DFT results

Compound	Space group	Case	Functional	Result
Ta3Nb5N8	#156	-	r2SCAN	a 2.948 Å; length of lattice vector c 23.05 Å; ρ 10.71 g/cm^3; mean nearest-neighbour (NN) spacing 2.227 Å; minimum first-shell coordination distance d_min of Nb 2.227 Å; maximum distance from Nb to its first-shell neighbors 2.239 Å
In5P3As2	#160	-	PBEsol	a 4.217 Å; length of lattice vector c 51.62 Å; ρ 5.118 g/cm^3; mean nearest-neighbour (NN) spacing 2.564 Å
CsSc2CrF10	#51	-	PBE+U	a 8.095 Å; lattice parameter b 7.570 Å; length of lattice vector c 6.845 Å
CoAgTe4	P2/m	-0.75% biaxial strain in the (001) plane	rev-vdW-DF2	a 5.166 Å; lattice parameter b 3.894 Å; length of lattice vector c 7.352 Å; ρ 7.615 g/cm^3; mean nearest-neighbour (NN) spacing 2.598 Å; minimum first-shell coordination distance d_min of Co 2.543 Å